r²SCAN run on Y4CuSeS2 (space group P2/m) finished: density of states N(E) averaged over approximately EF ± 0.4 eV = 0.502 states/eV per atom